Simulation summary

C2 O1 Zr4 (space group C2/m) by r2SCAN => elongation of the equilibrium shape 1.01, flatness of the equilibrium shape 1.18, share of the equilibrium shape on its main form of face 42 %, mean surface energy of the equilibrium shape 1.908 J/m², formation energy of a 5 nm particle -1.196 eV per atom, sphericity of the equilibrium shape 0.89